According to hybrid DFT (HSE06), a (100) thin film of SrPt2ZnGe (roughly 9 angstroms thick, using the ordered phase's crystallographic axes, outermost platinum atoms replaced by iridium) has an E_vac − EF of 3.8 eV.